First-principles data

Compound	Symmetry	System	Functional	Magnetic moment [μB per atom]
CaNi4O8	No. 166	-3.6% (0001) biaxial strain, out-of-plane dimension fixed	GGA-PBE	0.14